Within DFT-HSE06, Pd3VTi5 (Fmm2, orthorhombic) (remark: doubtful: it includes the strain energy of another functional's geometry) is found to have a mixing enthalpy with respect to I4/mmm Ti2Pd and I4/mmm V2Pd of 6.190 meV per atom.